Calculated properties

1. Ge$_3$Si$_2$C in P3m1, No. 156, (11$\bar{2}$0) face, thickness t = 9.2 Å: r2SCAN conduction band minimum below the vacuum level 4.57 eV
2. Sn$_3$K$_2$Te$_5$ in C2/m, No. 12, (100) face, thickness t = 13.6 Å: MS0 conduction band minimum below the vacuum level 3.47 eV
3. ordered Hg$_{0.2}$Zn$_{0.8}$S$_{0.4}$Te$_{0.6}$ in R3m, No. 160, (11$\bar{2}$0) face, thickness t = 4.1 Å: HSE06 conduction band minimum below the vacuum level 3.03 eV
4. NaFrH$_2$ in P4/nmm, No. 129, (100) face, thickness t = 4.5 Å: r²SCAN+SOC conduction band minimum below the vacuum level 0.56 eV
5. CuScSrTe$_3$ in P2$_1$/m, No. 11, (010) face, thickness t = 8.4 Å: optB88-vdW conduction band minimum below the vacuum level 3.46 eV
6. Al$_4$NP$_3$ in R3m, No. 160, (11$\bar{2}$0) face, thickness t = 3.7 Å: r2SCAN conduction band minimum below the vacuum level 3.35 eV
7. RaO in P63/mmc, (11-20) surface, 3.9 Å film: r²SCAN+SOC conduction band minimum below the vacuum level 0.88 eV
8. Ca$_2$SiS$_4$ in Fddd, No. 70, (001) face, thickness t = 11.2 Å: BLYP conduction band minimum below the vacuum level 2.90 eV